DFT results

| crystal | space group | functional | result |
|---|---|---|---|
| tantalum ruthenium germanide (TaRu4Ge3) | I4/mmm, No. 139 | r²SCAN | crystal density 11.69 g/cm³; average nearest-neighbor distance 2.637 Å; a 4.315 Å; unit cell dimension c 12.26 Å; average Ta-site bond length (8 nearest neighbors) 2.657 Å |
| hafnium zinc silicide (Hf2Zn3Si) | Fmmm, No. 69 | r²SCAN | crystal density 10.01 g/cm³; average nearest-neighbor distance 2.568 Å; a 6.376 Å; lattice parameter b 8.362 Å; unit cell dimension c 14.47 Å; average Hf-site bond length (14 nearest neighbors) 2.934 Å |
| Ti-W-Cu compound Ti3WCu3 | R3m, No. 160 | r²SCAN | crystal density 8.324 g/cm³; average nearest-neighbor distance 2.639 Å; a 2.790 Å; unit cell dimension c 45.99 Å; average W-site bond length (12 nearest neighbors) 2.857 Å |
| Ba-Ag-Ni-Al compound BaAgNiAl5 | C2/c, No. 15 | r²SCAN | crystal density 4.685 g/cm³; average nearest-neighbor distance 2.548 Å; a 8.447 Å; lattice parameter b 10.21 Å; unit cell dimension c 8.357 Å; β angle of the conventional unit cell 120.3 deg |
| Sc-Fe-Pd compound Sc5Fe4Pd | P4/mmm, No. 123 | r²SCAN | crystal density 5.363 g/cm³; average nearest-neighbor distance 2.760 Å; a 3.339 Å; unit cell dimension c 15.40 Å; average Fe-site bond length (8 nearest neighbors) 2.780 Å |
| Au4NiCd | P4/mmm | PBEsol | crystal density 16.36 g/cm³; average nearest-neighbor distance 2.751 Å; a 2.956 Å; unit cell dimension c 11.14 Å; average Au-site bond length (12 nearest neighbors) 2.865 Å |
| CoNi2Sn4 | R-3m | r²SCAN | crystal density 8.500 g/cm³; average nearest-neighbor distance 2.554 Å; a 4.070 Å; unit cell dimension c 26.61 Å; average first-shell bond length around the Sn site 2.728 Å |
| magnesium mercury zinc sulfide (MgHgZn3S5) | Imm2, No. 44 | HSE06 | crystal density 4.469 g/cm³; average nearest-neighbor distance 2.387 Å; a 3.925 Å; lattice parameter b 3.924 Å; unit cell dimension c 28.05 Å; average S-site bond length (4 nearest neighbors) 2.414 Å |